DFT results

With ωB97M-V/C-PCM//B3LYP-D4, we obtain for the aqueous cleavage of the Si-O bond of Si(OH)2(O⁻)-OSiH3 (a cluster model of SiO2 in an alkali) by HF with H3O⁺ (associative mechanism, 3 additional explicit waters, preformed etchant complex at 1 mol/L) (remark: this method missed its lab check) a relative Gibbs energy of the pre-reactive complex (25 °C, separated reactants as zero) of -106.7 kJ mol⁻¹, a Gibbs energy of activation Δ‡G for TS1 measured from the isolated reactants (formation of the Si-F bond, 25 °C) of -69.4 kJ mol⁻¹, a ΔG for forming the first intermediate, an adduct, from the separate reactants at 25 °C of -93.5 kJ mol⁻¹, a relative free energy of the second transition structure (H transfer) at 25 °C, with the sum of the isolated reactants set to zero of -90.1 kJ mol⁻¹, a ΔG(separated reactants → adduct Int2) at 25 °C of -92.5 kJ mol⁻¹ and a free energy of the product complex with respect to the isolated reactants at 25 °C of -126.7 kJ mol⁻¹.
Calculations on SiCl adsorbed on Rh(111) (simulation cell of 1.01 nm² in the surface plane) with rev-vdW-DF2 yield a WF at 7.9 per nm² of 4.98 eV, an average net Bader charge on each adsorbate at 7.9 nm^-2 of 0.81 e, a WF at 8.9 per nm² of 4.93 eV, an average net Bader charge on each adsorbate at 8.9 nm^-2 of 0.81 e, a WF at 9.9 per nm² of 4.73 eV and an average net Bader charge on each adsorbate at 9.9 nm^-2 of 0.80 e.
Calculations on the reaction Ru(tmm)* + O* → Ru(CH2C(CH)CH2)* + OH* on Ru(0001) (tmm: trimethylenemethane) with r2SCAN+rVV10//rev-vdW-DF2 (remark: the same calculation in rev-vdW-DF2 missed its lab check) yield a ΔE‡ from the separately adsorbed reactants of 1.66 eV.
Calculations on an O vacancy (charge +1; the missing O was bonded to 2 In and 2 Zn; nearest metals In at 2.2 Å, Zn at 2.4 Å, In at 2.5 Å, Zn at 2.6 Å and Ga at 3.7 Å) in low-density amorphous structure of InGaZnO4 at 5.24 grams per cubic centimetre with LAK on r2SCAN geometries (remark: not checked against measurements; a learned potential made the glass; this form is never the stable one in HSE06) yield a second-moment width √M_2 of the full In, Ga and H ESR hyperfine envelope of 295.2 mT, a standard deviation of the full EPR spectrum due to In, Ga and H hyperfine splittings excluding the largest-contributing nucleus of 177.4 mT and an unpaired-spin participation ratio relative to the cell size (about 170 atoms) of 0.052.
Calculations on gaseous CBr2I2⁻ (doublet, anion of: dibromodiiodomethane) with ωB97X-D3(BJ) yield a distance from the carbon centre to a ligand bromine atom of 1.930 Å, a minimum center–ligand bond length r(C–I) of 2.129 Å, a longest centre–ligand distance r_max(C–I) of 2.701 Å, a Br–C–Br angle of 110 degrees, a minimum bond angle θ(Br–C–I) of 109 degrees and a largest angle subtended at C by Br and I of 110 degrees.
Calculations on wurtzite Al0.67Sc0.33N containing 16.7 at.% lanthanum relative to total cations ((0001) film, +1% biaxial strain, one Al24Sc16La8N48 SQS) with r²SCAN (remark: not checked against measurements) yield an a of 3.457 Å and a lattice parameter c of 5.115 Å.
With RPBE-D3//r2SCAN+rVV10, we obtain for MoCl5 adsorbed on bare Ge(100), with buckled dimers (p(2×2)) (coverage 0.78 per nm², intact) (remark: the same calculation in r2SCAN+rVV10 missed its lab check) an E_ads (negative for stable adsorption) of -2.41 eV.
With a collision-limit estimate on ωB97M(2)//PBE0-D3(BJ), we obtain for the gas-phase reaction Co(CO)4 → Co(CO)3 + CO (remark: not checked against measurements; far from the other functionals) a common logarithm of an upper bound on the high-pressure-limit rate constant in s⁻¹ at 200 °C of -3.7, a common logarithm of an upper bound on the high-pressure-limit rate constant in s⁻¹ at 300 °C of 0.1 and a common logarithm of an upper bound on the high-pressure-limit rate constant in s⁻¹ at 400 °C of 2.7.
With PBE0-D3(BJ)/SMD//B3LYP-D4, we obtain for the aqueous reaction Hf(OH)3-OSi(OH)3 + H3PO4 (Hf–O cleavage, Hf silicate cluster model) (microsolvated by 3 extra waters, 1 mol/L etchant, metal binds the entering ligand first) (remark: this method missed its lab check; includes the metal's uptake of water; the metal may hold too few waters; forms with a further bridge, which can be much lower, were left out) a relative Gibbs energy of the pre-reactive complex (25 °C, separated reactants as zero) of -59.4 kJ mol⁻¹, a Gibbs energy of activation Δ‡G for TS1 measured from the isolated reactants (formation of the Hf-O bond, 25 °C) of -26.6 kJ mol⁻¹, a free energy of intermediate 1 (bond not yet cleaved, new ligand other than water bound to the metal) at 25 °C with respect to the separated reactants of -82.2 kJ mol⁻¹, a Gibbs energy of the 2nd intermediate with respect to the infinitely separated reactants at 25 °C (bond retained, new group other than water coordinated to the metal) of -56.5 kJ mol⁻¹, a Gibbs energy ΔG of the Hf–O bond-breaking transition state TS3 at 25 °C referenced to infinitely separated reactants of -30.1 kJ mol⁻¹ and a free energy of the product complex with respect to the isolated reactants at 25 °C of -49.6 kJ mol⁻¹.
With r2SCAN+rVV10, we obtain for one H2O molecule in amorphous La2O3 (at one cell's lowest site, centred 2.48 Å from the nearest atom of the undisturbed glass, closest contact H to O 1.47 Å, at rest) (remark: a learned potential made the glass; for the intact gas, which may also react with the glass; a structure isn't fully relaxed) a total Bader charge of the molecule of -0.12 e, a greatest distance between bonded atoms of the molecule of 1.049 Å, a greatest distance moved by any atom of the glass of 0.26 Å and a host strain energy of 0.29 eV.
Calculations on a Ga atom (bonded to 5 O at 1.82 to 2.06 Å) in non-crystalline In–Ga–Zn oxide with [In]:[Ga]:[Zn] = 1:3:6 (quenched, defect-free, sample ID 4) with r2SCAN with semicore states (remark: such values missed their lab check; a learned potential made the glass) yield a ⁷¹Ga quadrupolar coupling constant C_Q of -11.9 MHz.
Calculations on the gas-phase reaction Ge(OEt)2 → Ge(OH)(OEt) + C2H4 with r2SCAN-D4//PBE0-D3(BJ) (remark: not checked against measurements) yield an enthalpy of activation, ΔH‡, at T = 298 K for one step of 244.7 kJ mol⁻¹.
Calculations on the surface step Al(CH3)3* + IrF6* → Al(CH3)3F* + IrF5* on the Al/Ir-terminated (110) face of IrAl with harmonic transition-state theory on optB88-vdW//rev-vdW-DF2 (remark: the same calculation in rev-vdW-DF2 missed its lab check on barriers; the barrier may be far too high, as the path may not begin at the reactant's lowest pose; only an estimate, as no saddle converged) yield a base-10 logarithm of the per-site reverse rate constant in s⁻¹ at 300 °C and unit coverages of -18.7.
With RPBE, we obtain for interstitial H at the coincidence interface of tetragonal MoSi2(110) with bcc Ta(110) (areal solute density 1/1.06 nm⁻², commensurate 3:7 surface cells, θ = 24.7°, ε(Ta) = 1.4%, -3.1%) (remark: the same calculation in r2SCAN missed its lab check; an idealized interface, with no sites tried inside the Ta; the conductor would break within itself first) a ΔW_sep per solute atom (Rice-Wang), solute on the Ta fracture surface, negative for embrittlement of -0.64 eV.
With r2SCAN on HSE06 geometries, we obtain for substitutional Au on the Si site (Au_Si) in beta-Si3N4 (charge 0, spin 1/2, about C1 symmetry, nucleus: Si with 4 N at 1.69 to 1.74 Å, 1.69 Å from the atom with the most spin, the higher in isotropic coupling's size of 2 such) (remark: the ground state is unsure) an integrated spin magnetization in the atom's Voronoi volume of 0.004 electrons.
Calculations on the reaction O-Hf(NEtMe)3* + H2 → O-HfH(NEtMe)2* + HNEtMe (co-reactant's ligand exchange; following O-H* + Hf(NEtMe)4 → O-Hf(NEtMe)3* + HNEtMe; the grafted Hf is bonded to one O and one OH of the surface) on α-cristobalite SiO2(101) with 4.9 single silanols per nm² (1.63 nm² cell) with RPBE//r2SCAN+rVV10 (remark: r2SCAN+rVV10 missed its lab check on barriers; a lower path may exist) yield an E_a from the adsorbed state of 1.10 eV, an E_TS − E(separated reactants) of 1.13 eV, a ΔE‡_rev (adsorbed products) of 1.04 eV and an E_a,overall incl. desorption (largest energy increase from any state to a later one) of 1.13 eV.